- Ga3N2Sb (Cm, no. 8): HSE06 volume 16.3 Å³ per atom